Relaxed structures from a DFT study of interstitial Ag at the Cd core of the 30° Shockley partial in CdTe (F-43m)

They can include metastable forms and reference structures, such as a clean host or a free molecule. Learned potentials proposed many of the starting structures, and made any amorphous part.

The defect in the dipole's cell (AgCd288Te288, charge +1), relaxed in r2SCAN:
577
Lattice="24.8616 -22.7179 1.0841 23.4425 22.7179 -1.3517 0 0 18.5481" pbc="T T T"
Cd 33.177 11.886 -0.667
Te 30.52 10.894 -0.55
Cd 17.087 11.747 -0.554
Te 17.124 14.616 -0.553
Te 19.814 7.057 -0.488
Cd 30.539 8.073 -0.52
Te 22.479 10.846 -0.489
Cd 25.155 11.804 -0.488
Te 25.174 14.643 -0.469
Cd 19.818 15.554 -0.482
Cd 27.852 15.618 -0.511
Te 27.888 7.092 -0.447
Cd 22.487 8 -0.444
Te 19.875 18.411 -0.407
Te 27.895 18.449 -0.429
Cd 22.578 19.376 -0.387
Cd 27.952 4.265 -0.341
Te 30.868 -0.51 -0.104
Cd 17.45 0.375 -0.052
Cd 25.515 0.473 -0.121
Cd 33.46 0.533 -0.058
Te 28.419 -4.266 0.073
Te 20.356 -4.245 0.126
Cd 31.089 -3.351 0.129
Cd 23.012 -3.307 0.063
Te 33.904 -8.048 0.248
Te 36.612 -4.225 0.225
Te 17.766 -8.027 0.339
Cd 36.583 -7.117 0.34
Cd 15.044 -3.239 0.34
Cd 12.418 -7.066 0.608
Cd 39.317 -3.4 0.611
Te 9.738 -8.023 0.727
Te 12.4 -4.273 0.684
Cd 7.136 -3.276 0.841
Te 47.554 -0.495 0.828
Te 39.547 -0.512 0.891
Cd 44.908 0.468 0.868
Te 7.227 -0.445 0.957
Cd 4.593 0.503 1.077
Te 4.867 3.335 1.317
Cd 7.592 4.251 1.332
Cd 39.947 4.403 1.32
Te 7.65 7.106 1.439
Te 39.928 7.197 1.399
Cd 37.208 0.784 1.578
Te 13.118 3.18 1.614
Cd 10.369 7.968 1.554
Cd 34.531 8.156 1.637
Te 34.532 10.959 1.643
Cd 13.066 11.769 1.644
Te 37.248 3.531 1.651
Te 15.762 7.034 1.735
Cd 15.776 4.164 1.784
Te 31.901 7.124 1.795
Cd 18.44 7.97 1.822
Te 18.444 10.832 1.771
Te 26.506 10.868 1.829
Cd 21.125 11.775 1.825
Cd 29.172 11.842 1.772
Te 21.154 14.626 1.836
Te 29.182 14.668 1.801
Te 21.269 3.303 1.942
Cd 31.929 4.309 1.888
Te 23.861 7.08 1.881
Cd 26.526 8.034 1.87
Cd 23.84 15.584 1.851
Te 23.891 18.427 1.926
Cd 26.581 19.406 1.895
Cd 13.596 0.308 1.984
Te 29.312 3.296 1.983
Cd 23.931 4.242 1.981
Te 26.877 -0.489 2.207
Te 34.871 -0.506 2.238
Cd 21.512 0.476 2.184
Cd 29.517 0.474 2.206
Te 18.877 -0.481 2.261
Cd 24.396 -18.442 2.426
Te 24.38 -4.253 2.385
Cd 27.044 -3.324 2.381
Te 21.703 -19.425 2.494
Te 24.466 -15.607 2.518
Cd 27.156 -14.659 2.494
Te 27.172 -11.815 2.521
Cd 29.858 -10.892 2.541
Te 21.782 -8.022 2.539
Te 29.845 -8.04 2.498
Cd 24.451 -7.087 2.484
Te 32.489 -4.273 2.454
Cd 35.172 -3.381 2.506
Cd 19.008 -3.304 2.452
Cd 19.179 -14.602 2.613
Te 35.242 -11.875 2.624
Cd 21.823 -10.847 2.562
Cd 32.528 -7.139 2.561
Te 16.371 -4.278 2.624
Te 19.146 -11.79 2.658
Te 37.945 -8.066 2.659
Cd 16.422 -7.085 2.666
Cd 13.773 -10.836 2.842
Cd 40.642 -7.167 2.845
Te 13.755 -8.031 2.909
Te 40.696 -4.293 2.914
Cd 43.414 -3.367 2.998
Cd 11.124 -3.272 3.03
Cd 8.411 -7.067 3.053
Te 8.439 -4.251 3.141
Te 43.58 -0.516 3.192
Cd 40.979 0.525 3.205
Te 11.186 -0.469 3.324
Cd 8.576 0.536 3.257
Te 3.248 -0.47 3.383
Cd 0.601 0.483 3.424
Te 41.181 3.323 3.608
Te 8.946 3.345 3.658
Cd 38.591 8.137 3.734
Cd 11.717 4.172 3.863
Te 11.699 7.042 3.896
Te 35.904 7.23 3.939
Cd 35.848 4.442 3.982
Cd 14.397 7.942 4.049
Te 14.408 10.821 3.974
Cd 33.178 11.89 3.972
Te 17.212 3.282 4.147
Cd 30.539 8.075 4.114
Te 22.48 10.852 4.146
Te 30.521 10.896 4.086
Cd 17.091 11.755 4.085
Cd 25.156 11.808 4.147
Te 17.125 14.621 4.079
Cd 27.852 15.62 4.125
Te 33.288 3.325 4.214
Cd 19.879 4.221 4.248
Te 19.817 7.07 4.154
Te 27.89 7.09 4.19
Cd 22.491 8.008 4.194
Te 25.174 14.646 4.165
Cd 19.819 15.554 4.156
Te 19.877 18.408 4.229
Te 27.894 18.452 4.203
Te 25.31 3.301 4.311
Cd 27.958 4.261 4.296
Cd 22.577 19.374 4.252
Te 14.903 -0.499 4.495
Te 22.883 -0.476 4.511
Te 30.882 -0.505 4.54
Cd 25.53 0.474 4.519
Cd 33.485 0.525 4.537
Cd 17.524 0.472 4.582
Te 25.701 -19.403 4.739
Cd 28.404 -18.443 4.723
Te 28.418 -4.264 4.71
Cd 23.023 -3.305 4.7
Cd 20.429 -18.426 4.821
Te 28.484 -15.599 4.81
Cd 31.186 -14.679 4.845
Cd 23.154 -14.643 4.842
Cd 25.831 -10.871 4.838
Te 25.803 -8.032 4.805
Cd 28.478 -7.109 4.808
Te 20.371 -4.254 4.769
Te 36.62 -4.222 4.846
Cd 31.089 -3.347 4.751
Te 20.47 -15.602 4.92
Te 23.151 -11.811 4.877
Te 31.208 -11.823 4.861
Cd 33.909 -10.934 4.942
Te 33.912 -8.057 4.88
Cd 20.434 -7.077 4.862
Cd 15.027 -3.276 4.941
Cd 17.805 -10.846 4.987
Te 17.772 -8.034 4.979
Cd 36.593 -7.115 4.958
Te 15.124 -11.775 5.148
Cd 12.42 -7.075 5.245
Cd 39.329 -3.391 5.232
Te 12.395 -4.273 5.344
Te 9.737 -8.018 5.366
Cd 7.138 -3.28 5.469
Te 39.587 -0.507 5.509
Te 47.577 -0.499 5.475
Cd 44.939 0.474 5.522
Te 7.239 -0.447 5.579
Cd 4.602 0.503 5.707
Cd 12.491 0.303 5.824
Cd 39.963 4.396 5.946
Te 4.875 3.335 5.951
Cd 7.606 4.245 5.988
Te 39.933 7.191 6.035
Te 7.655 7.101 6.083
Cd 37.256 0.781 6.206
Te 13.033 3.169 6.182
Cd 10.378 7.948 6.235
Te 37.26 3.529 6.278
Cd 34.538 8.152 6.266
Te 34.534 10.956 6.279
Cd 13.062 11.772 6.277
Cd 15.743 4.069 6.442
Te 15.739 6.969 6.376
Te 31.903 7.131 6.431
Te 18.436 10.81 6.406
Cd 29.171 11.84 6.409
Te 29.177 14.666 6.437
Cd 31.933 4.318 6.515
Te 23.863 7.083 6.516
Cd 18.408 7.943 6.461
Cd 26.527 8.037 6.503
Te 26.504 10.87 6.465
Cd 21.116 11.762 6.463
Te 21.154 14.616 6.472
Cd 23.838 15.579 6.488
Cd 26.585 19.403 6.533
Te 21.275 3.303 6.582
Te 29.321 3.293 6.625
Cd 23.934 4.246 6.616
Te 23.895 18.423 6.563
Cd 21.52 0.474 6.813
Te 18.885 -0.474 6.892
Te 26.894 -0.485 6.851
Te 34.91 -0.519 6.853
Cd 29.539 0.47 6.856
Te 24.384 -4.25 7.027
Cd 27.047 -3.321 7.017
Te 21.707 -19.418 7.131
Cd 24.397 -18.44 7.063
Cd 27.156 -14.656 7.129
Te 29.845 -8.037 7.132
Cd 24.453 -7.085 7.122
Te 32.491 -4.273 7.081
Cd 35.177 -3.405 7.125
Cd 18.992 -3.301 7.071
Te 24.467 -15.605 7.154
Cd 19.182 -14.605 7.249
Te 27.172 -11.813 7.156
Cd 29.858 -10.89 7.173
Cd 21.825 -10.847 7.201
Te 21.784 -8.021 7.181
Cd 32.529 -7.141 7.18
Te 35.244 -11.888 7.271
Te 19.149 -11.792 7.298
Te 37.947 -8.065 7.288
Cd 16.422 -7.07 7.295
Te 16.358 -4.267 7.255
Cd 13.774 -10.832 7.478
Te 13.758 -8.027 7.547
Cd 40.644 -7.168 7.477
Te 40.7 -4.295 7.544
Cd 43.419 -3.368 7.632
Cd 8.405 -7.067 7.694
Cd 11.083 -3.212 7.66
Te 8.422 -4.254 7.78
Te 43.594 -0.518 7.835
Cd 40.997 0.528 7.813
Cd 8.639 0.429 7.894
Te 3.264 -0.473 8.018
Cd 0.619 0.483 8.067
Te 11.229 -0.481 8.153
Te 41.184 3.322 8.248
Te 8.926 3.283 8.306
Cd 38.599 8.141 8.366
Cd 11.7 4.028 8.522
Te 11.706 6.948 8.549
Cd 35.883 4.451 8.606
Te 35.91 7.237 8.576
Te 14.403 10.81 8.603
Cd 33.177 11.887 8.605
Cd 14.377 7.928 8.672
Te 30.52 10.896 8.723
Cd 17.089 11.741 8.717
Te 17.129 14.61 8.708
Te 17.2 3.231 8.792
Te 19.813 7.058 8.785
Te 27.887 7.096 8.825
Cd 22.486 8.001 8.827
Cd 30.538 8.075 8.751
Te 22.478 10.847 8.783
Cd 25.153 11.805 8.784
Te 25.173 14.644 8.803
Cd 19.822 15.548 8.79
Cd 27.851 15.618 8.763
Te 27.894 18.45 8.844
Te 25.307 3.302 8.947
Te 33.304 3.372 8.86
Cd 19.85 4.206 8.876
Cd 27.951 4.269 8.923
Te 19.883 18.403 8.862
Cd 22.583 19.374 8.887
Te 14.862 -0.549 8.957
Cd 33.48 0.585 9.038
Te 22.873 -0.475 9.15
Cd 25.518 0.475 9.148
Te 30.921 -0.509 9.201
Cd 17.446 0.376 9.22
Te 28.425 -4.259 9.347
Cd 23.014 -3.306 9.337
Te 25.705 -19.402 9.375
Cd 28.407 -18.444 9.355
Te 28.482 -15.599 9.445
Te 25.808 -8.03 9.442
Cd 28.483 -7.107 9.444
Te 20.358 -4.244 9.4
Cd 31.099 -3.362 9.382
Cd 20.433 -18.426 9.46
Cd 31.18 -14.674 9.477
Cd 23.157 -14.643 9.479
Te 23.154 -11.811 9.515
Te 31.206 -11.818 9.496
Cd 25.834 -10.869 9.475
Te 33.907 -8.048 9.512
Cd 20.429 -7.067 9.499
Te 36.629 -4.231 9.473
Te 20.473 -15.602 9.558
Cd 33.904 -10.922 9.571
Cd 17.806 -10.838 9.621
Te 17.768 -8.026 9.613
Cd 36.59 -7.127 9.582
Cd 15.043 -3.239 9.613
Te 15.126 -11.772 9.783
Cd 12.417 -7.065 9.881
Cd 39.339 -3.393 9.855
Te 9.738 -8.022 10
Te 12.399 -4.272 9.958
Cd 7.134 -3.275 10.115
Te 39.59 -0.51 10.123
Te 47.584 -0.498 10.114
Te 7.227 -0.444 10.231
Cd 44.946 0.474 10.162
Cd 4.593 0.504 10.352
Te 4.867 3.337 10.591
Cd 7.592 4.252 10.605
Cd 39.964 4.397 10.582
Te 7.651 7.108 10.712
Te 39.932 7.191 10.672
Cd 10.37 7.971 10.828
Cd 37.287 0.798 10.878
Te 13.117 3.181 10.889
Te 37.255 3.538 10.928
Cd 34.535 8.154 10.901
Te 34.532 10.957 10.914
Cd 13.071 11.761 10.912
Te 15.761 7.035 11.01
Te 18.444 10.831 11.045
Cd 29.172 11.843 11.046
Cd 15.776 4.165 11.059
Te 31.901 7.131 11.069
Cd 18.441 7.969 11.096
Cd 26.523 8.037 11.141
Te 26.504 10.87 11.102
Cd 21.126 11.771 11.1
Te 21.156 14.623 11.111
Te 29.181 14.669 11.074
Cd 23.842 15.582 11.126
Te 21.266 3.304 11.214
Cd 31.918 4.319 11.176
Te 23.859 7.083 11.154
Te 23.894 18.425 11.203
Cd 26.583 19.405 11.171
Cd 13.595 0.309 11.259
Te 29.307 3.304 11.255
Cd 23.927 4.245 11.251
Te 18.874 -0.481 11.533
Te 26.882 -0.487 11.475
Cd 21.508 0.477 11.452
Cd 29.516 0.488 11.481
Te 34.948 -0.527 11.599
Cd 24.404 -18.44 11.701
Te 24.383 -4.251 11.659
Te 32.465 -4.283 11.735
Cd 35.143 -3.465 11.719
Cd 19.007 -3.303 11.725
Cd 27.046 -3.321 11.655
Te 21.713 -19.419 11.769
Te 24.469 -15.605 11.792
Cd 27.159 -14.658 11.768
Te 27.171 -11.814 11.794
Cd 29.858 -10.895 11.812
Cd 21.825 -10.847 11.835
Te 21.783 -8.021 11.813
Te 29.841 -8.041 11.771
Cd 32.526 -7.155 11.817
Cd 24.453 -7.085 11.758
Cd 19.182 -14.602 11.883
Te 35.243 -11.87 11.898
Te 19.147 -11.79 11.932
Te 37.96 -8.065 11.911
Cd 16.422 -7.085 11.939
Te 16.371 -4.278 11.897
Cd 13.773 -10.835 12.114
Cd 40.666 -7.184 12.111
Te 13.755 -8.029 12.182
Te 40.716 -4.307 12.161
Cd 8.411 -7.066 12.327
Cd 43.438 -3.372 12.268
Cd 11.123 -3.272 12.304
Te 8.438 -4.25 12.415
Cd 40.999 0.528 12.42
Te 43.589 -0.521 12.472
Cd 8.576 0.537 12.531
Te 11.186 -0.469 12.598
Te 3.258 -0.471 12.664
Cd 0.614 0.484 12.713
Te 8.946 3.347 12.931
Te 41.189 3.316 12.88
Cd 38.592 8.14 13
Cd 11.717 4.174 13.137
Te 11.699 7.045 13.17
Te 35.902 7.239 13.212
Te 14.406 10.826 13.25
Cd 33.178 11.889 13.243
Cd 35.845 4.453 13.251
Cd 14.397 7.943 13.325
Ag 36.99 -1.369 13.448
Te 17.212 3.283 13.421
Te 19.817 7.07 13.429
Cd 30.537 8.078 13.389
Te 22.48 10.852 13.422
Te 30.52 10.898 13.36
Cd 17.093 11.748 13.361
Cd 25.156 11.807 13.423
Te 17.13 14.617 13.356
Te 25.174 14.645 13.442
Cd 19.827 15.548 13.433
Cd 27.853 15.619 13.4
Te 33.289 3.331 13.491
Cd 19.879 4.222 13.522
Te 27.887 7.096 13.461
Cd 22.491 8.007 13.469
Te 19.881 18.404 13.507
Te 27.896 18.451 13.479
Cd 22.583 19.373 13.529
Te 25.303 3.301 13.581
Cd 27.946 4.269 13.568
Te 14.903 -0.499 13.769
Te 22.875 -0.477 13.78
Te 30.865 -0.51 13.812
Cd 25.519 0.475 13.782
Cd 17.524 0.472 13.856
Cd 33.446 0.543 13.859
Te 25.706 -19.401 14.016
Cd 28.408 -18.442 13.999
Te 20.369 -4.255 14.042
Te 28.415 -4.265 13.986
Cd 23.022 -3.306 13.974
Cd 31.082 -3.348 14.048
Cd 20.438 -18.421 14.093
Te 28.486 -15.597 14.085
Cd 31.188 -14.679 14.12
Cd 23.156 -14.642 14.115
Te 31.207 -11.82 14.135
Cd 25.831 -10.871 14.112
Te 25.804 -8.032 14.08
Cd 20.433 -7.077 14.135
Cd 28.479 -7.111 14.085
Te 36.613 -4.219 14.134
Te 20.47 -15.599 14.194
Te 23.151 -11.81 14.151
Cd 33.907 -10.937 14.218
Te 33.897 -8.051 14.159
Cd 36.602 -7.246 14.229
Cd 15.027 -3.276 14.215
Cd 17.805 -10.846 14.259
Te 17.771 -8.033 14.252
Te 15.123 -11.773 14.42
Cd 12.42 -7.075 14.518
Cd 39.392 -3.479 14.499
Te 9.737 -8.018 14.638
Te 12.395 -4.272 14.617
Cd 7.139 -3.28 14.744
Te 39.479 -0.522 14.685
Te 47.568 -0.498 14.755
Cd 44.935 0.487 14.796
Te 7.244 -0.447 14.856
Cd 4.608 0.504 14.987
Cd 12.492 0.303 15.099
Te 4.878 3.336 15.228
Cd 39.97 4.412 15.199
Cd 7.609 4.247 15.264
Te 39.932 7.203 15.306
Te 7.656 7.103 15.358
Cd 37.178 0.87 15.504
Te 13.034 3.17 15.456
Cd 10.379 7.95 15.51
Cd 34.53 8.154 15.541
Te 37.254 3.589 15.571
Te 34.532 10.958 15.552
Cd 13.064 11.769 15.559
Cd 15.744 4.069 15.717
Te 15.739 6.97 15.65
Te 31.899 7.128 15.704
Cd 18.408 7.943 15.738
Te 18.436 10.811 15.684
Te 26.505 10.869 15.74
Cd 21.117 11.761 15.739
Cd 29.172 11.84 15.684
Te 29.178 14.666 15.712
Cd 31.922 4.314 15.799
Te 23.864 7.082 15.791
Cd 26.528 8.036 15.78
Te 21.154 14.615 15.752
Cd 23.839 15.578 15.764
Te 23.896 18.422 15.84
Cd 26.587 19.402 15.808
Te 21.275 3.302 15.857
Te 29.307 3.3 15.892
Cd 23.934 4.244 15.892
Te 26.868 -0.488 16.116
Cd 21.52 0.473 16.087
Cd 29.505 0.479 16.117
Te 18.885 -0.475 16.166
Te 34.871 -0.497 16.167
Cd 24.403 -18.437 16.339
Te 24.38 -4.253 16.3
Cd 18.992 -3.301 16.345
Cd 27.042 -3.322 16.297
Te 21.708 -19.411 16.408
Te 24.467 -15.603 16.429
Cd 27.157 -14.655 16.404
Te 27.172 -11.812 16.431
Cd 29.858 -10.89 16.45
Te 29.846 -8.036 16.408
Cd 24.451 -7.086 16.397
Te 32.489 -4.267 16.368
Cd 35.169 -3.386 16.447
Cd 19.184 -14.599 16.521
Te 35.244 -11.884 16.547
Cd 21.826 -10.846 16.475
Te 21.782 -8.021 16.455
Cd 32.527 -7.134 16.477
Te 16.358 -4.268 16.528
Te 19.148 -11.788 16.571
Te 37.949 -8.058 16.586
Cd 16.422 -7.071 16.569
Cd 13.773 -10.833 16.751
Te 13.757 -8.028 16.821
Cd 40.656 -7.176 16.756
Te 40.699 -4.298 16.844
Cd 43.421 -3.373 16.906
Cd 11.084 -3.212 16.935
Cd 8.407 -7.068 16.968
Te 8.424 -4.255 17.054
Te 43.526 -0.512 17.076
Cd 8.643 0.429 17.171
Cd 40.944 0.557 17.197
Te 3.261 -0.473 17.293
Cd 0.617 0.484 17.344
Te 11.232 -0.481 17.429
Te 41.167 3.347 17.517
Te 8.928 3.283 17.58
Cd 38.59 8.139 17.643
Cd 11.702 4.028 17.796
Te 11.707 6.948 17.822
Cd 35.833 4.459 17.918
Te 35.899 7.243 17.853
Cd 14.378 7.93 17.947
Te 14.402 10.812 17.883
Te 17.202 3.231 18.066
Te 33.281 3.327 18.122
Te 14.865 -0.549 18.233
Te 25.307 3.3 18.223
Cd 19.852 4.205 18.152
Te 22.87 -0.477 18.425
Cd 28.408 -18.444 18.63
Te 25.706 -19.402 18.651
Cd 20.434 -18.422 18.737
Te 28.481 -15.599 18.72
Te 25.805 -8.033 18.717
Cd 28.48 -7.111 18.722
Te 20.467 -15.6 18.833
Cd 31.179 -14.674 18.753
Cd 23.154 -14.644 18.754
Te 23.152 -11.812 18.789
Te 31.205 -11.818 18.771
Cd 25.832 -10.872 18.751
Cd 33.902 -10.921 18.85
Cd 20.427 -7.068 18.773
Cd 17.803 -10.84 18.897
Te 15.123 -11.774 19.057
